First-principles data

A surface O atom (bonded to 2 La, and to Ta of the adsorbate; 0.1 Å above the adsorbate-free surface's top heavy atom) beside the adsorbed product of the step O-H* + Ta(NMe2)5 → O-Ta(NMe2)4* + HNMe2 on La2O3(0001) (hexagonal, hydroxylated, 10.0 OH/nm²) (coverage = 0.83/nm2) was studied in PBEsol ΔSCF on r2SCAN+rVV10 geometries (remark: its lab check passed, but had no case like this; one of several forms of this termination; the surface is metastable, as it has a lower form; the substrate's O line converged slowly; the product may have lower forms; a little less sure, as it converged slowly), where its O 1s chemical shift referenced to the substrate's own O 1s line equals 0.65 eV.
An O atom (bonded to N, and to Zr of the surface) of intact adsorbed N2O on hydroxyl-covered monoclinic ZrO2(-111) with a bridging OH density of 4.5 × 10¹⁴ cm⁻² (coverage = 0.75/nm2) was studied in PBEsol ΔSCF on r2SCAN+rVV10 geometries (remark: not checked against measurements; less sure, as electrons probably drifted into a level that the hole pulls down), where its O 1s binding energy shift relative to O bonded to N in gas-phase N2O equals -1.41 eV.